[r2SCAN+rVV10] orthorhombic ZnIn2SnN4 in Pmn2_1, orthorhombic, temperature: 300, grain: 20: phonon thermal conductivity κph in the direction where it is highest, from the Boltzmann equation with r2SCAN at 300 K = 50.20 W m-1 K-1, isotope-pure κph at T = 300 K, averaged over directions (BTE, r2SCAN) = 52.29 W m-1 K-1, four-phonon scattering rate of heat-carrying phonons normalized to their total rate at 300 K (Boltzmann equation, r2SCAN functional) = 6.0 %, phonon mean free path at 50% cumulative lattice thermal conductivity at 300 K (BTE, r2SCAN) = 223.0 nm, lattice contribution to the thermal conductivity along a at 300 K (Boltzmann transport, r2SCAN functional) = 46.10 W m-1 K-1, lattice thermal cond. κ_latt ∥ b (T = 300 K, r2SCAN, Boltzmann eq.) = 47.82 W m-1 K-1
[r²SCAN] orthorhombic Be2Si5N8 in Pmn2_1, orthorhombic, temperature: 300: phonon thermal conductivity κph in the direction where it is highest, from the Boltzmann equation with r2SCAN at 300 K = 154.00 W m-1 K-1, isotope-pure κph at T = 300 K, averaged over directions (BTE, r2SCAN) = 129.41 W m-1 K-1, four-phonon scattering rate of heat-carrying phonons normalized to their total rate at 300 K (Boltzmann equation, r2SCAN functional) = 1.3 %, phonon mean free path at 50% cumulative lattice thermal conductivity at 300 K (BTE, r2SCAN) = 255.4 nm, lattice contribution to the thermal conductivity along a at 300 K (Boltzmann transport, r2SCAN functional) = 131.48 W m-1 K-1, lattice thermal cond. κ_latt ∥ b (T = 300 K, r2SCAN, Boltzmann eq.) = 88.83 W m-1 K-1
[r2SCAN+rVV10] Al9Sb5Te6 in Pmm2, temperature: 300: phonon thermal conductivity κph in the direction where it is highest, from the Boltzmann equation with r2SCAN at 300 K = 9.06 W m-1 K-1, isotope-pure κph at T = 300 K, averaged over directions (BTE, r2SCAN) = 5.12 W m-1 K-1, four-phonon scattering rate of heat-carrying phonons normalized to their total rate at 300 K (Boltzmann equation, r2SCAN functional) = 12.1 %, phonon mean free path at 50% cumulative lattice thermal conductivity at 300 K (BTE, r2SCAN) = 45.3 nm, lattice contribution to the thermal conductivity along a at 300 K (Boltzmann transport, r2SCAN functional) = 9.06 W m-1 K-1, lattice thermal cond. κ_latt ∥ b (T = 300 K, r2SCAN, Boltzmann eq.) = 3.55 W m-1 K-1
[r2SCAN+rVV10] LaNb3S6 in P6322, temperature: 300: phonon thermal conductivity κph in the direction where it is highest, from the Boltzmann equation with r2SCAN at 300 K = 9.55 W m-1 K-1, isotope-pure κph at T = 300 K, averaged over directions (BTE, r2SCAN) = 7.82 W m-1 K-1, four-phonon scattering rate of heat-carrying phonons normalized to their total rate at 300 K (Boltzmann equation, r2SCAN functional) = 3.5 %, phonon mean free path at 50% cumulative lattice thermal conductivity at 300 K (BTE, r2SCAN) = 35.3 nm, lattice contribution to the thermal conductivity along a at 300 K (Boltzmann transport, r2SCAN functional) = 9.55 W m-1 K-1, lattice thermal cond. κ_latt ∥ b (T = 300 K, r2SCAN, Boltzmann eq.) = 9.55 W m-1 K-1
[r²SCAN] trigonal RaCa2Sn3Te3O18 in P312, trigonal, temperature: 300: phonon thermal conductivity κph in the direction where it is highest, from the Boltzmann equation with r2SCAN at 300 K = 6.86 W m-1 K-1, isotope-pure κph at T = 300 K, averaged over directions (BTE, r2SCAN) = 5.40 W m-1 K-1, four-phonon scattering rate of heat-carrying phonons normalized to their total rate at 300 K (Boltzmann equation, r2SCAN functional) = 5.4 %, phonon mean free path at 50% cumulative lattice thermal conductivity at 300 K (BTE, r2SCAN) = 25.4 nm, lattice contribution to the thermal conductivity along a at 300 K (Boltzmann transport, r2SCAN functional) = 6.86 W m-1 K-1, lattice thermal cond. κ_latt ∥ b (T = 300 K, r2SCAN, Boltzmann eq.) = 6.86 W m-1 K-1
[r2SCAN+rVV10] BeSnN2 in I-42d, temperature: 300: phonon thermal conductivity κph in the direction where it is highest, from the Boltzmann equation with r2SCAN at 300 K = 29.03 W m-1 K-1, isotope-pure κph at T = 300 K, averaged over directions (BTE, r2SCAN) = 31.37 W m-1 K-1, four-phonon scattering rate of heat-carrying phonons normalized to their total rate at 300 K (Boltzmann equation, r2SCAN functional) = 1.7 %, phonon mean free path at 50% cumulative lattice thermal conductivity at 300 K (BTE, r2SCAN) = 131.9 nm, lattice contribution to the thermal conductivity along a at 300 K (Boltzmann transport, r2SCAN functional) = 29.03 W m-1 K-1, lattice thermal cond. κ_latt ∥ b (T = 300 K, r2SCAN, Boltzmann eq.) = 29.03 W m-1 K-1
[r²SCAN] B3 ZnO, temperature: 300: phonon thermal conductivity κph in the direction where it is highest, from the Boltzmann equation with r2SCAN at 300 K = 53.03 W m-1 K-1, isotope-pure κph at T = 300 K, averaged over directions (BTE, r2SCAN) = 59.56 W m-1 K-1, four-phonon scattering rate of heat-carrying phonons normalized to their total rate at 300 K (Boltzmann equation, r2SCAN functional) = 13.7 %, phonon mean free path at 50% cumulative lattice thermal conductivity at 300 K (BTE, r2SCAN) = 123.1 nm, lattice contribution to the thermal conductivity along a at 300 K (Boltzmann transport, r2SCAN functional) = 53.03 W m-1 K-1, lattice thermal cond. κ_latt ∥ b (T = 300 K, r2SCAN, Boltzmann eq.) = 53.03 W m-1 K-1 [experimental value: ZnO (wurtzite, P63mc): thermal conductivity = 60 W/(m K) (in the basal plane)]
[r2SCAN+rVV10] Ba4PdP2 in I-42d, temperature: 300: phonon thermal conductivity κph in the direction where it is highest, from the Boltzmann equation with r2SCAN at 300 K = 1.40 W m-1 K-1, isotope-pure κph at T = 300 K, averaged over directions (BTE, r2SCAN) = 1.27 W m-1 K-1, four-phonon scattering rate of heat-carrying phonons normalized to their total rate at 300 K (Boltzmann equation, r2SCAN functional) = 9.1 %, phonon mean free path at 50% cumulative lattice thermal conductivity at 300 K (BTE, r2SCAN) = 24.2 nm, lattice contribution to the thermal conductivity along a at 300 K (Boltzmann transport, r2SCAN functional) = 1.20 W m-1 K-1, lattice thermal cond. κ_latt ∥ b (T = 300 K, r2SCAN, Boltzmann eq.) = 1.20 W m-1 K-1
[r²SCAN] rhombohedral ZnBe4Se5 in R3m, rhombohedral, temperature: 300, grain: 20: phonon thermal conductivity κph in the direction where it is highest, from the Boltzmann equation with r2SCAN at 300 K = 31.51 W m-1 K-1, isotope-pure κph at T = 300 K, averaged over directions (BTE, r2SCAN) = 32.13 W m-1 K-1, four-phonon scattering rate of heat-carrying phonons normalized to their total rate at 300 K (Boltzmann equation, r2SCAN functional) = 8.5 %, phonon mean free path at 50% cumulative lattice thermal conductivity at 300 K (BTE, r2SCAN) = 66.8 nm, lattice contribution to the thermal conductivity along a at 300 K (Boltzmann transport, r2SCAN functional) = 31.51 W m-1 K-1, lattice thermal cond. κ_latt ∥ b (T = 300 K, r2SCAN, Boltzmann eq.) = 31.51 W m-1 K-1
[r2SCAN+rVV10] MgCd4Se5 in I-4: phonon thermal conductivity κph in the direction where it is highest, from the Boltzmann equation with r2SCAN at 300 K = 4.50 W m-1 K-1
[r²SCAN] Ce2CdN2Se2 in P42/nmc: phonon thermal conductivity κph in the direction where it is highest, from the Boltzmann equation with r2SCAN at 300 K = 7.10 W m-1 K-1
[r²SCAN] tetragonal Mg2ZnS3 in I-4m2, tetragonal, temperature: 300, grain: 20: phonon thermal conductivity κph in the direction where it is highest, from the Boltzmann equation with r2SCAN at 300 K = 18.84 W m-1 K-1, isotope-pure κph at T = 300 K, averaged over directions (BTE, r2SCAN) = 16.98 W m-1 K-1, four-phonon scattering rate of heat-carrying phonons normalized to their total rate at 300 K (Boltzmann equation, r2SCAN functional) = 9.1 %, phonon mean free path at 50% cumulative lattice thermal conductivity at 300 K (BTE, r2SCAN) = 81.3 nm, lattice contribution to the thermal conductivity along a at 300 K (Boltzmann transport, r2SCAN functional) = 18.84 W m-1 K-1, lattice thermal cond. κ_latt ∥ b (T = 300 K, r2SCAN, Boltzmann eq.) = 18.84 W m-1 K-1
[r²SCAN] rhombohedral ZnPtO3 in R3c, rhombohedral, temperature: 300: phonon thermal conductivity κph in the direction where it is highest, from the Boltzmann equation with r2SCAN at 300 K = 18.65 W m-1 K-1, isotope-pure κph at T = 300 K, averaged over directions (BTE, r2SCAN) = 18.55 W m-1 K-1, four-phonon scattering rate of heat-carrying phonons normalized to their total rate at 300 K (Boltzmann equation, r2SCAN functional) = 7.0 %, phonon mean free path at 50% cumulative lattice thermal conductivity at 300 K (BTE, r2SCAN) = 132.8 nm, lattice contribution to the thermal conductivity along a at 300 K (Boltzmann transport, r2SCAN functional) = 18.15 W m-1 K-1, lattice thermal cond. κ_latt ∥ b (T = 300 K, r2SCAN, Boltzmann eq.) = 18.15 W m-1 K-1
[r2SCAN+rVV10] monoclinic Cs4Hg3ZnGa4Te12 in C2/c, monoclinic, temperature: 300: phonon thermal conductivity κph in the direction where it is highest, from the Boltzmann equation with r2SCAN at 300 K = 0.43 W m-1 K-1, isotope-pure κph at T = 300 K, averaged over directions (BTE, r2SCAN) = 0.35 W m-1 K-1, four-phonon scattering rate of heat-carrying phonons normalized to their total rate at 300 K (Boltzmann equation, r2SCAN functional) = 18.5 %, phonon mean free path at 50% cumulative lattice thermal conductivity at 300 K (BTE, r2SCAN) = 14.3 nm, lattice contribution to the thermal conductivity along a at 300 K (Boltzmann transport, r2SCAN functional) = 0.43 W m-1 K-1, lattice thermal cond. κ_latt ∥ b (T = 300 K, r2SCAN, Boltzmann eq.) = 0.38 W m-1 K-1
[r²SCAN] monoclinic ZrWRe2N6 in C2, monoclinic, temperature: 300 (remark: without scattering by electrons): phonon thermal conductivity κph in the direction where it is highest, from the Boltzmann equation with r2SCAN at 300 K = 72.62 W m-1 K-1, isotope-pure κph at T = 300 K, averaged over directions (BTE, r2SCAN) = 59.51 W m-1 K-1, lattice contribution to the thermal conductivity along a at 300 K (Boltzmann transport, r2SCAN functional) = 66.58 W m-1 K-1, lattice thermal cond. κ_latt ∥ b (T = 300 K, r2SCAN, Boltzmann eq.) = 72.62 W m-1 K-1, lattice thermal conductivity along [001] at 300 K obtained by solving the BTE with r2SCAN force constants = 33.42 W m-1 K-1
[r²SCAN] Al4B6O15 in R3, temperature: 300: phonon thermal conductivity κph in the direction where it is highest, from the Boltzmann equation with r2SCAN at 300 K = 23.32 W m-1 K-1, isotope-pure κph at T = 300 K, averaged over directions (BTE, r2SCAN) = 14.79 W m-1 K-1, four-phonon scattering rate of heat-carrying phonons normalized to their total rate at 300 K (Boltzmann equation, r2SCAN functional) = 6.2 %, phonon mean free path at 50% cumulative lattice thermal conductivity at 300 K (BTE, r2SCAN) = 79.4 nm, lattice contribution to the thermal conductivity along a at 300 K (Boltzmann transport, r2SCAN functional) = 10.44 W m-1 K-1, lattice thermal cond. κ_latt ∥ b (T = 300 K, r2SCAN, Boltzmann eq.) = 10.44 W m-1 K-1
[r2SCAN+rVV10] monoclinic Cs2AgIn3Te6 in C2/c, monoclinic, temperature: 300: phonon thermal conductivity κph in the direction where it is highest, from the Boltzmann equation with r2SCAN at 300 K = 0.25 W m-1 K-1, isotope-pure κph at T = 300 K, averaged over directions (BTE, r2SCAN) = 0.24 W m-1 K-1, four-phonon scattering rate of heat-carrying phonons normalized to their total rate at 300 K (Boltzmann equation, r2SCAN functional) = 36.2 %, phonon mean free path at 50% cumulative lattice thermal conductivity at 300 K (BTE, r2SCAN) = 2.1 nm, lattice contribution to the thermal conductivity along a at 300 K (Boltzmann transport, r2SCAN functional) = 0.25 W m-1 K-1, lattice thermal cond. κ_latt ∥ b (T = 300 K, r2SCAN, Boltzmann eq.) = 0.25 W m-1 K-1
[r²SCAN] tetragonal In2P3N7 in P-42_1m, tetragonal, temperature: 300: phonon thermal conductivity κph in the direction where it is highest, from the Boltzmann equation with r2SCAN at 300 K = 3.02 W m-1 K-1, isotope-pure κph at T = 300 K, averaged over directions (BTE, r2SCAN) = 2.52 W m-1 K-1, four-phonon scattering rate of heat-carrying phonons normalized to their total rate at 300 K (Boltzmann equation, r2SCAN functional) = 17.7 %, phonon mean free path at 50% cumulative lattice thermal conductivity at 300 K (BTE, r2SCAN) = 3.0 nm, lattice contribution to the thermal conductivity along a at 300 K (Boltzmann transport, r2SCAN functional) = 3.02 W m-1 K-1, lattice thermal cond. κ_latt ∥ b (T = 300 K, r2SCAN, Boltzmann eq.) = 3.02 W m-1 K-1
[r²SCAN] rhombohedral CoAl(BO3)2 in R32, rhombohedral, temperature: 300, grain: 20: phonon thermal conductivity κph in the direction where it is highest, from the Boltzmann equation with r2SCAN at 300 K = 42.60 W m-1 K-1, isotope-pure κph at T = 300 K, averaged over directions (BTE, r2SCAN) = 40.36 W m-1 K-1, four-phonon scattering rate of heat-carrying phonons normalized to their total rate at 300 K (Boltzmann equation, r2SCAN functional) = 1.8 %, phonon mean free path at 50% cumulative lattice thermal conductivity at 300 K (BTE, r2SCAN) = 74.0 nm, lattice contribution to the thermal conductivity along a at 300 K (Boltzmann transport, r2SCAN functional) = 42.60 W m-1 K-1, lattice thermal cond. κ_latt ∥ b (T = 300 K, r2SCAN, Boltzmann eq.) = 42.60 W m-1 K-1
[r²SCAN] YNb3O6 in P6322, temperature: 300: phonon thermal conductivity κph in the direction where it is highest, from the Boltzmann equation with r2SCAN at 300 K = 34.67 W m-1 K-1, isotope-pure κph at T = 300 K, averaged over directions (BTE, r2SCAN) = 27.06 W m-1 K-1, four-phonon scattering rate of heat-carrying phonons normalized to their total rate at 300 K (Boltzmann equation, r2SCAN functional) = 3.2 %, phonon mean free path at 50% cumulative lattice thermal conductivity at 300 K (BTE, r2SCAN) = 49.3 nm, lattice contribution to the thermal conductivity along a at 300 K (Boltzmann transport, r2SCAN functional) = 34.67 W m-1 K-1, lattice thermal cond. κ_latt ∥ b (T = 300 K, r2SCAN, Boltzmann eq.) = 34.67 W m-1 K-1
[r²SCAN] MgAlAsSe in R3m, temperature: 300, grain: 20: phonon thermal conductivity κph in the direction where it is highest, from the Boltzmann equation with r2SCAN at 300 K = 33.12 W m-1 K-1, isotope-pure κph at T = 300 K, averaged over directions (BTE, r2SCAN) = 31.63 W m-1 K-1, four-phonon scattering rate of heat-carrying phonons normalized to their total rate at 300 K (Boltzmann equation, r2SCAN functional) = 14.4 %, phonon mean free path at 50% cumulative lattice thermal conductivity at 300 K (BTE, r2SCAN) = 109.5 nm, lattice contribution to the thermal conductivity along a at 300 K (Boltzmann transport, r2SCAN functional) = 33.12 W m-1 K-1, lattice thermal cond. κ_latt ∥ b (T = 300 K, r2SCAN, Boltzmann eq.) = 33.12 W m-1 K-1
[r²SCAN] tetragonal Cu2BeSiS4 in I-42m, tetragonal: phonon thermal conductivity κph in the direction where it is highest, from the Boltzmann equation with r2SCAN at 300 K = 10.45 W m-1 K-1, r2SCAN gain in phonon thermal conductivity at 300 K with all elements monoisotopic = 1.0 %
[r2SCAN+rVV10] wurtzite MgS, temperature: 300: phonon thermal conductivity κph in the direction where it is highest, from the Boltzmann equation with r2SCAN at 300 K = 40.40 W m-1 K-1, isotope-pure κph at T = 300 K, averaged over directions (BTE, r2SCAN) = 40.89 W m-1 K-1, four-phonon scattering rate of heat-carrying phonons normalized to their total rate at 300 K (Boltzmann equation, r2SCAN functional) = 14.2 %, phonon mean free path at 50% cumulative lattice thermal conductivity at 300 K (BTE, r2SCAN) = 66.8 nm, lattice contribution to the thermal conductivity along a at 300 K (Boltzmann transport, r2SCAN functional) = 37.85 W m-1 K-1, lattice thermal cond. κ_latt ∥ b (T = 300 K, r2SCAN, Boltzmann eq.) = 37.85 W m-1 K-1
[r²SCAN] trigonal AlSiCN in P3m1, trigonal, temperature: 300: phonon thermal conductivity κph in the direction where it is highest, from the Boltzmann equation with r2SCAN at 300 K = 325.99 W m-1 K-1, isotope-pure κph at T = 300 K, averaged over directions (BTE, r2SCAN) = 302.93 W m-1 K-1, four-phonon scattering rate of heat-carrying phonons normalized to their total rate at 300 K (Boltzmann equation, r2SCAN functional) = 1.5 %, phonon mean free path at 50% cumulative lattice thermal conductivity at 300 K (BTE, r2SCAN) = 420.4 nm, lattice contribution to the thermal conductivity along a at 300 K (Boltzmann transport, r2SCAN functional) = 325.99 W m-1 K-1, lattice thermal cond. κ_latt ∥ b (T = 300 K, r2SCAN, Boltzmann eq.) = 325.99 W m-1 K-1